Simulation summary

Al5As6Ga in #8 by DFT-PBEsol => calculated band gap 1.3 eV